Simulation summary

revTPSS gives HfRuRhIn (space group P-43m) (remark: doubtful: it includes the strain energy of another functional's geometry) a formation energy from the elements of -0.69 eV/atom.